Simulation summary

DFT-PBEsol predicts that Co5Si3 (Cmmm) has a V/N of 10.2 Å^3/atom. DFT-HSE06 gives the (100) surface of LaRuGe (P4/nmm) (12.9 Å film) (remark: doubtful: it includes the strain energy of another functional's geometry) a surface energy σ of 1.22 J/m^2. DFT-r2SCAN predicts that Ni substituting for Si in Co2Si (Pnma) (1 in 8) has an average DOS within approximately ±0.4 eV of the Fermi level of 0.689 states/eV per atom, a degree of spin polarisation around EF of -43.98 %, a total spin magnetic moment of the cell of 16.65 μB and a maximum site-projected spin moment of 1.488 μB. PET-OMat-S (machine-learned potential) predicts that Hg3Zn3Se2S2Te2 (Cm) has an E_f of -0.37 eV per atom. MACE-MPA-0 (machine-learned potential) gives Y substituting for Sr in SrCaHgP2 (Cmc21) (1 in 6) a ΔE_sub of 0.16 eV. DFT-r2SCAN gives the (11-20) surface of NiSn (P63/mmc) (13.7 Å film) a surface energy σ of 1.36 J/m^2. DFT (LDA) gives a neutral Co vacancy in a sheet of CoPtSe4 (36-atom cell, from the pure elements) (remark: doubtful: it includes the strain energy of another functional's geometry) a formation enthalpy of 2.59 eV. DFT-PBEsol gives the (100) surface of BaMgIn3 (I-4m2) (9.5 Å film) a theoretical Eg of 0.00 eV. DFT-r2SCAN gives Hf3Zr3PdSb2 (P31m) an average DOS within approximately ±0.4 eV of the Fermi level of 0.612 states/eV per atom. PBEsol+D3(BJ) predicts that AgTeCl2F4 (I4/mmm) has an average DOS within approximately ±0.4 eV of the Fermi level of 0.156 states/eV per atom. DFT-PBEsol predicts that lead on the magnesium site in MgYPd2 (P4/mmm) (1 in 8) has a ΔE_sub of 0.81 eV. DFT-PBEsol gives a (100) slab of Mg2LaZn2 (about 9 Å thick (on the ordered crystal's own axes), with Ce for the outermost La) an average DOS within approximately ±0.2 eV of the Fermi level of 1.547 states/eV per atom, a degree of spin polarisation around EF of 50.02 % and a maximum site-projected spin moment of 0.991 μB. WC predicts that the (010) surface of Cu2SiSeTe2 (Cmc21) (7.0 Å film) has an E_vac − EF of 4.73 eV. HISS predicts that ThSe2Cl2 (C2/m) has a theoretical largest energy gap near the Fermi level of 2.355 eV and a theoretical electronic gap between occupied and empty levels of 2.355 eV. DFT-PBEsol gives rhodium on the magnesium site in Mg2SiO4 (Fd-3m) (1 in 8) a total spin magnetic moment of the cell of 1 μB and a maximum site-projected spin moment of 0.699 μB. DFT-HSE06 predicts that the (11-20) surface of Ge3C (R-3m) (9.1 Å film) has an E_vac − EF of 4.59 eV.